Calculated properties

Crystal & Symmetry & Theory & N-site Vzz [×10²¹ V/m²] & Asymmetry parameter of the electric field gradient at N & Absolute value of the nuclear quadrupole coupling constant of nitrogen [MHz] & N NQR frequency ν_NQR (highest line) [MHz] \\
\hline
C20H28Cd3N2O20 & P-1, #2 & r2SCAN+rVV10 & -7.79 & 0.31 & 3.85 & 3.18 \\